DFT results

HfO2 with the monoclinic P21/c structure and dual cation substitution by Si (6.25%) and Sn (6.25%), stress-free, Hf28Si2Sn2O64 SQS supercell, one configuration by r2SCAN+rVV10 -> mean Bader charge of Si 3.29 e, mean Bader charge of Hf 2.72 e, mean Bader charge of Sn 2.62 e, mean Bader charge of O -1.38 e